First-principles data

According to LAK on r²SCAN geometries, an O atom (bonded to 1 In and 3 Ga; 3.97 Å from the defect) at an O vacancy holding one H (charge -1; as H on metal; the missing O was bonded to 3 Ga; nearest metals Ga at 1.9 Å, Ga at 2.0 Å, Ga at 2.6 Å, Ga at 3.2 Å and Ga at 3.4 Å) in amorphous In-Ga-O with In:Ga = 1:5 (remark: such values missed their lab check; a learned potential made the glass; metals trap two of the electrons, and in HSE06 such forms are almost never as stable as charge +1) has a quadrupole coupling C_Q of ¹⁷O of 1.49 MHz. At the r²SCAN+rVV10 level, Zn5 cluster on H-terminated Si(111) (one H per top Si atom) (lowest-energy geometry found, no chemical reaction with the support) (remark: this method missed its lab check) shows a binding energy per atom against isolated adatoms (positive if bound) of 0.34 eV, an energy to detach one atom as an isolated adatom of 0.35 eV, an energy per atom relative to the bulk metal of 1.24 eV, a binding energy per atom against free atoms (positive if bound) of 0.44 eV and an energy to split into adsorbed clusters of 3 and 2 atoms of 0.87 eV. According to r²SCAN+rVV10, the reaction Si-O + H2O → Si-OH + H-O of one molecule with one Si-O bond in amorphous phase of Hf2Si2O5N2 (at the saddle point for cleaving one typical 1.59 Å bond of a 171° Si–O–Si bridge, attacked Si center with 3 O and 1 N ligands, leaving O linked to 2 Si) (remark: a learned potential made the glass; other bonds change too; the highest of 2 saddles; the attacked bond doesn't fully break; a higher saddle may lie on the way) has a Bader charge of the attacked Si of 3.19 e, a Bader charge of the leaving O of -1.52 e, a Bader charge of the molecule's O of -1.32 e and a Bader charge of the transferred H of 0.66 e. At the PBE0-D3(BJ)//ωB97X-D3(BJ) level, the gas-phase silylation reaction ZnCl2 + SiH4 → Zn(SiH3)Cl + HCl (remark: not checked against measurements) shows an activation enthalpy at 298 K (from separated reactants, singlet path) of 131.2 kJ/mol.